formula, symmetry, theory, G-modulus [GPa], elastic modulus [GPa]
Ti2CBi, R-3m, r²SCAN+rVV10, 49, 129
orthorhombic As₂SSe₂, Pnma, r²SCAN+D4, 8, 23
TlHoO2, R-3m, DFT (r2SCAN), 43, 113
rhombohedral Al₈KLiPt₄, R3̄m, DFT (r2SCAN), 38, 98
orthorhombic SbSi₅Ti₃, Pmmn, DFT (r2SCAN), 113, 263
rhombohedral BaCaO₂, R3̄m, DFT (r2SCAN), 49, 125
monoclinic F₈GeSn, C2/m, r²SCAN+rVV10, 22, 53
hexagonal AsB₄Ca₁₂O₁₂Sb₃, P6₃/mmc, DFT (r2SCAN), 46, 113
rhombohedral IrMg₃O₆, R3̄, DFT (r2SCAN), 70, 180
SrRhGe3, I4mm, DFT (r2SCAN), 41, 106
BeThO3, Pm-3m, DFT (r2SCAN), 153, 381
rhombohedral OsPt₇Ru₈Sc₁₅V, R3m, DFT (r2SCAN), 71, 186
orthorhombic As₄Cs₂In₂K₂Zn, Pccm, DFT (r2SCAN), 9, 24
tetragonal AlLaN, P4/nmm, r²SCAN+rVV10, 37, 100
orthorhombic CoTa, Pnma, DFT (r2SCAN), 88, 231
orthorhombic B₂GaV₂, Cmmm, DFT (PBEsol), 135, 335
orthorhombic Pt₂RhSi₆, Immm, DFT (r2SCAN), 33, 93
tetragonal GaV₂, P4/nmm, DFT (r2SCAN), 64, 163
hexagonal CN₃Ta₄, P6̄m2, DFT (r2SCAN), 236, 577
trigonal I₂SZn₂, P3m1, r²SCAN+rVV10, 15, 39
monoclinic Ba₂Cu₂S₅Th, C2/m, DFT (r2SCAN), 30, 76
rhombohedral AmGe₃Y₃, R3c, DFT (r2SCAN), 38, 95
monoclinic Bi₂Mg₁₄O₂₁Th₂, C2/m, r²SCAN+U, 81, 199
orthorhombic KNb₁₃O₃₃, Pmmm, DFT (r2SCAN), 34, 88